Computed values

Task: estimate the HSE06 result for Ba on Hf's site next to F on O's site in monoclinic HfO2 (P21/c) (on the O site with 3 Hf neighbours at a mean 2.08 Å, net spin 1 μB at charge 0 and 0 μB at charge -1) (remark: one charge is never the lowest (negative U)).
Answer: total mass-weighted distortion ΔQ (0/-1) 4.90 amu^½ Å and largest atomic displacement between the 0 and -1 charge states 0.29 angstrom

Task: estimate the r2SCAN result for one F atom replacing one O atom in amorphous In-Ga-Zn oxide (In:Ga:Zn atomic ratio 1:3:2) (average over sites) (remark: a learned potential made the glass; not checked against measurements).
Answer: Fermi level, counted upwards from the conduction band minimum, at which the ion takes two electrons and parts into a neutral O vacancy and a distant ion (charge +1) 0.46 eV

Q: What does HSE06 on r2SCAN geometries give for an O atom (bonded to 3 In and 1 Zn; 3.58 Å from the defect) at an O vacancy (charge 0; the missing O was bonded to 1 In, 2 Ga and 1 Zn; nearest metals Ga at 1.8 Å, In at 1.8 Å, Zn at 2.5 Å, Ga at 2.5 Å and Ga at 3.5 Å) in amorphous indium gallium zinc oxide with an atomic ratio of In:Ga:Zn = 3:2:1 (remark: such values missed their lab check; a learned potential made the glass)?
A: The ¹⁷O quadrupolar coupling constant C_Q is 2.47 MHz.

Q: What does LAK on r2SCAN geometries give for a Ga atom (bonded to 4 O; 3.09 Å from the defect) at an O vacancy (charge +2; the missing O was bonded to 3 Ga; nearest metals Ga at 2.3 Å, Ga at 2.3 Å, Ga at 2.5 Å, Ga at 3.1 Å and Ga at 3.1 Å) in Ga2O3 in the amorphous state (remark: such values missed their lab check; a learned potential made the glass)?
A: The ⁷¹Ga QCC (C_Q) is 12.9 MHz.